Simulation summary

Compound  Symmetry  System  Functional  Result
Zr2NbMoC4  C2/m, #12  (010) face, d_slab = 8.0 Å  PBEsol  theoretical energy gap 0.00 eV
Al3P2As  Pmn2_1, #31  (100) face, d_slab = 7.9 Å  PBE  electron affinity 4.30 eV